A Si-on-Sn substitution (Si$_{Sn}$) in cassiterite (SnO$_2$) (charge +1, spin 1/2, about C2v symmetry, nucleus: Sn with 6 O at 2.06 to 2.09 Å, 4.87 Å from the atom with the most spin, mean of 4 alike) was studied in HSE (remark: the isotropic part lacks core polarization), where its isotropic ¹¹⁹Sn hyperfine coupling constant A$_{iso}$ equals 10.2 MHz and its anisotropic ¹¹⁹Sn hyperfine coupling constant b (A∥ = a + 2b) equals -0.57 MHz.